Simulation summary

Formula & Symmetry & System & Functional & Result \\
\hline
(PHF$_2$)(PF$_3$) & P1, no. 1 & - & r²SCAN+D4 & enthalpy of formation -2.0 eV per atom \\
MnReCl$_6$ & R$\bar{3}$, no. 148 & - & r²SCAN with spin-orbit coupling in second variation & orbital magnetic moment of the most magnetic atom (r2SCAN) 0.007 μB \\
Sc4Be3Ge4 & Pmm2 & - & r²SCAN & calculated energy gap 0.0 eV \\
BaB2O3F2 & P3 & - & GGA-PBE & enthalpy of formation -2.9 eV per atom \\
CoBO$_3$ & Pbca, no. 61 & - & a learned potential, on a structure that the potential relaxed and DFT didn't & mean atomic volume of the structure optimised with a machine-learned potential and not with DFT 7.59 Å³ per atom; MLIP formation energy (MLIP-relaxed structure, no DFT relaxation) -1.954 eV per atom; ML-potential decomposition energy (negative if stable, structure relaxed by the potential and not by DFT) 52 meV/atom \\
B2 AuZn & - & - & r²SCAN & ρ 13.96 g/cm^3; energy relative to the most stable decomposition products 10 meV/atom; atomization energy per atom 2.67 eV per atom; D(E$_F$) 0.23 per eV per atom \\
NbCoB & P$\bar{6}$2m, no. 189 & - & r²SCAN & bulk modulus B$_0$ 264 GPa \\
CaMnGe & P4/nmm, no. 129 & - & a test of r²SCAN's magnetic order (no splitting calculated) & HSE06-calculated average altermagnetic (AM) splitting of opposite-spin bands 0.000 eV \\
Re$_5$OsC$_2$ & P$\bar{6}$m2, no. 187 & - & r²SCAN & magnetic moment per atom 0.0 μ_B/atom \\
AuBr & Cmme, no. 67 & - & HSE & calculated energy gap 2.3 eV \\
AlF$_2$ & Amm2, no. 38 & ISPIN = 1 & r²SCAN & enthalpy of formation -3.1 eV per atom \\
SrZnOF2 & Cmcm & - & r²SCAN+rVV10 & magnetic moment per atom 0.0 μ_B/atom \\